Simulation summary

[HSE06] monoclinic AlVO₄ (aluminum vanadate) in P2/c (remark: without LO-TO splitting): top optical phonon = 884 cm⁻¹
[WC+U] rhombohedral NiSnF₆ in R3̄, under 2.5 GPa: largest spin moment on one atom = 1.824 μB
[TASK] monoclinic RbInI₂ in C2/c (remark: doubtful): mean electron mass = 0.46 electron masses
[PET-OMat-S (machine-learned potential)] tetragonal Al₅P₄Sb in I4̄: shear modulus (Hill average) = 42.31 GPa, Young's modulus (Hill average) = 106.6 GPa, elastic constant C11 = 121.4 GPa, elastic constant C12 = 44.82 GPa, elastic constant C13 = 54.40 GPa, elastic constant C33 = 113.8 GPa
[Stillinger-Weber (force field)] Cd2Hg3Zn3Se8 in P3m1: bulk modulus = 58 GPa
[PBEsol] monoclinic K₆Cu₂IBr₃ in C2: mean electron mass = 0.86 electron masses
[r2SCAN] rhombohedral CuInSn in R3̄m: resistivity times mean free path, ρλ (along c) = 10.84 10⁻¹⁶ Ω m²
[optPBE-vdW] rhombohedral SiSbTe₃ in R3̄: hole mass (harmonic mean over directions) = 0.638 m_e
[HISS+SOC] orthorhombic ZrTa₂MoB₄ in Pmm2: calculated band gap = 0.0 eV
[PBEsol] Ti3Ru in Immm: energy of formation = -0.4 eV per atom
[PBEsol+D3(BJ)] tetragonal BeCu₂Br₄ in I4̄2m: mean electronic relative permittivity = 4.415, long-wavelength refractive index (mean over directions) = 2.101, birefringence (extraordinary less ordinary index) = -0.016
[mBJ] monoclinic Mg₂ZrO₄ in C2/m: hole mass (harmonic mean over directions) = 1.216 m_e